DFT results

Compound	Space group	Theory	Result
Al2Te4O11	P21/c	r2SCAN meta-GGA	shortest Te–O distance 1.85 Å; shortest Al–O distance 1.87 Å
cubic YbAg2Sn	No. 225	r2SCAN meta-GGA	shortest Ag–Sn distance 3.02 Å; shortest Yb–Ag distance 3.02 Å
orthorhombic Ba4La2Cu6O13	No. 69	r²SCAN+U	shortest Cu–O distance 1.82 Å; shortest La–O distance 2.49 Å; shortest Ba–O distance 2.73 Å
rhombohedral Sc3MgCo8	No. 160	r2SCAN meta-GGA	shortest Co–Co bond length 2.41 Å; shortest Sc–Co distance 2.79 Å; shortest Mg–Co distance 2.82 Å
rhombohedral SrEuAsBr	No. 160	r²SCAN+rVV10	shortest Eu–As distance 2.99 Å; shortest Sr–As distance 3.05 Å; shortest Eu–Br distance 3.28 Å
monoclinic Y6P3TeS2	No. 12	r2SCAN meta-GGA	shortest Y–P distance 2.72 Å; shortest Y–S distance 2.86 Å; shortest Y–Te distance 3.02 Å
orthorhombic Rb2PdRh2S4	No. 69	r2SCAN meta-GGA	shortest Rh–S distance 2.34 Å; shortest Pd–S distance 2.35 Å; shortest Rb–S distance 3.54 Å
rhombohedral silicon monophosphide	No. 160	r²SCAN+rVV10	shortest Si–P distance 2.26 Å
triclinic Au9InBi2	No. 2	r2SCAN meta-GGA	shortest Au–Au bond length 2.76 Å; shortest Au–In distance 2.79 Å; shortest Au–Bi distance 2.96 Å
Na2Cr(CO3)(SO4)	P21/m	r²SCAN+U	shortest C–O distance 1.25 Å; shortest S–O distance 1.46 Å; shortest Cr–O distance 2.03 Å; shortest Na–O distance 2.29 Å
tetragonal CsCuF3	No. 140	r²SCAN+U	shortest Cu–F distance 1.86 Å; shortest Cs–F distance 3.03 Å
rhombohedral Rb3AuS2	No. 167	r²SCAN+rVV10	shortest Au–S distance 2.31 Å; shortest Rb–S distance 3.33 Å
zinc-blende indium monobismuthide	-	r²SCAN+rVV10	shortest In–Bi distance 2.91 Å
monoclinic LaY3Te6	No. 11	r²SCAN+rVV10	shortest Y–Te distance 2.99 Å; shortest La–Te distance 3.28 Å
Cu9Ga2Al	P4/mmm	r2SCAN meta-GGA	shortest Cu–Al distance 2.57 Å; shortest Cu–Cu bond length 2.57 Å; shortest Cu–Ga distance 2.58 Å
triclinic C26H26Br2CuN6O2S2	No. 2	r²SCAN+rVV10	shortest N–Cu distance 1.99 Å; shortest H–Br distance 2.26 Å
ScCo4Zn	F-43m	r2SCAN meta-GGA	shortest Co–Co bond length 2.39 Å; shortest Co–Zn distance 2.80 Å; shortest Sc–Co distance 2.80 Å
orthorhombic La2YBi3	No. 71	r²SCAN+rVV10	shortest Y–Bi distance 3.19 Å; shortest La–Bi distance 3.27 Å
hexagonal UNiAl	No. 189	r2SCAN meta-GGA	shortest Ni–Al distance 2.53 Å; shortest U–Ni distance 2.83 Å
Li2GeAs2	P21/c	r2SCAN meta-GGA	shortest Ge–As distance 2.38 Å; shortest Li–As distance 2.55 Å
Ag4Al7	Cm	r2SCAN meta-GGA	shortest Ag–Al distance 2.71 Å; shortest Al–Al bond length 2.75 Å
orthorhombic SrPtGe2	No. 63	r2SCAN meta-GGA	shortest Pt–Ge distance 2.48 Å; shortest Sr–Ge distance 3.30 Å
triclinic C21H17ClFN3O2	No. 1	r²SCAN+rVV10	shortest C–Cl distance 1.73 Å
Na2LiBiI6	R3	r²SCAN+rVV10	shortest Li–I distance 2.97 Å; shortest Bi–I distance 3.07 Å; shortest Na–I distance 3.13 Å
BaSrCu4V4O16	I-42d	r2SCAN meta-GGA	shortest V–O distance 1.68 Å; shortest Cu–O distance 1.91 Å; shortest Sr–O distance 2.62 Å; shortest Ba–O distance 2.78 Å
rhombohedral NaScIn2I6	No. 146	r²SCAN+rVV10	shortest Sc–I distance 2.87 Å; shortest Na–I distance 3.09 Å; shortest In–I distance 3.45 Å
hexagonal Cu6AuGe	No. 187	r2SCAN meta-GGA	shortest Cu–Cu bond length 2.53 Å; shortest Cu–Ge distance 2.62 Å; shortest Cu–Au distance 2.63 Å
trigonal HgGaSeBr	No. 156	r²SCAN+rVV10	shortest Ga–Br distance 2.27 Å; shortest Ga–Se distance 2.45 Å; shortest Hg–Br distance 3.61 Å
monoclinic Dy2CuB8O16	No. 14	r²SCAN+U	shortest B–O distance 1.34 Å; shortest Cu–O distance 1.96 Å; shortest Dy–O distance 2.28 Å
tetragonal Ir2TiAl	No. 139	r2SCAN meta-GGA	shortest Ir–Al distance 2.66 Å; shortest Ir–Ti distance 2.66 Å
orthorhombic TaCrCo	No. 74	r2SCAN meta-GGA	shortest Cr–Cr bond length 2.33 Å; shortest Cr–Co distance 2.42 Å; shortest Ta–Co distance 2.77 Å
orthorhombic NbRuAs	No. 62	r2SCAN meta-GGA	shortest Ru–As distance 2.44 Å; shortest Nb–As distance 2.69 Å